r²SCAN+rVV10 predicts that initially clean Al(100) after adsorption of 18.9 N atoms per nm² (1.27 nm^2 surface supercell) (remark: a rebuilt layer, which a real surface needn't reach; from a provisional projection) has a mean N-Al ICOHP (added N bonded to 4 Al, with at least one of those over 0.6 Å above it) of -5.29 eV and a mean N-Al bond order ICOBI (added N bonded to 4 Al, with at least one of those over 0.6 Å above it) of 0.60.